PbSe₄ (P1, triclinic), level: amset-hse06, length: 12, thickness: 3, oxide: 0.7, gates: 2, supply: 0.6, off: -8 by DEVSIM on a coarser mesh, from AMSET on HSE06's bands -> on-state drain current per unit width of the ring's n-type FET 794 μA/μm, I_on,p (ring oscillator) 615 μA/μm